Computed values

MoO₂I₂(g) + 3/2 HCHO(g) = Mo(s) + 3/2 CO₂(g) + 1/2 H₂O(g) + 2 HI(g) was studied in ωB97M(2) with measured sublimation enthalpies (remark: the same calculation in ωB97M-V missed its lab check), where its enthalpy of reaction at 298 K equals -0.68 eV.
Within ωB97M(2) with measured sublimation enthalpies, the reaction 1/2 [RuCl4]2(g) → Ru(s) + 2 Cl2(g) (remark: the same calculation in ωB97M-V missed its lab check) is found to have an enthalpy of reaction at 298 K of 1.89 eV.